crystal  system  method  remark  result
solid Ti(C6H6NO)2(OtBu)2 (C6H6NO has SMILES [O-]Cc1ccccn1)  molecular crystal, space group P21/c, 8 formula units per primitive cell  r2SCAN+rVV10//rev-vdW-DF2  the same calculation in rev-vdW-DF2 missed its lab check on differences between like compounds  static sublimation energy without vibrational contributions 156.2 kJ mol⁻¹; ΔH_subl at 298 K (est., static energy less 2RT) 151.2 kJ mol⁻¹
sublimation 1/2 Zr2(hmds)2(NMe2)4Cl2(s) → ZrC10ClH30N3Si2(g)  molecular crystal in the C2/c structure, primitive cell of 2 formula units  r2SCAN-D4//rev-vdW-DF2  the same calculation in rev-vdW-DF2 missed its lab check on differences between like compounds  static sublimation energy without vibrational contributions 109.8 kJ mol⁻¹; ΔH_subl at 298 K (est., static energy less 2RT) 104.8 kJ mol⁻¹
solid Pb(C9H16NS2)2 (C9H16NS2 has SMILES CCN(C(=S)[S-])C1CCCCC1)  molecular crystal in the P-1 structure, primitive cell of 2 formula units  r2SCAN+rVV10//rev-vdW-DF2  the same calculation in rev-vdW-DF2 missed its lab check on differences between like compounds  static sublimation energy without vibrational contributions 202.1 kJ mol⁻¹; ΔH_subl at T = 298 K 199.8 kJ mol⁻¹
solid CuGa2(C5H10O2)2(tBu)4 (C5H10O2 has SMILES CC(C)(C[O-])C[O-])  molecular crystal, P-1, Z = 3 (primitive cell), ordered model of the disordered structure  r2SCAN-D4//rev-vdW-DF2  the same calculation in rev-vdW-DF2 missed its lab check on differences between like compounds  static sublimation energy without vibrational contributions 130.6 kJ mol⁻¹; ΔH_subl at 298 K (est., static energy less 2RT) 125.7 kJ mol⁻¹; static sublimation energy (D4 dispersion term only) 98.9 kJ mol⁻¹